Calculations on LiYI2Br2 [P2/m] with HSE06+D3 yield a mean distance from Br to its 3 nearest neighbours of 2.843 Å.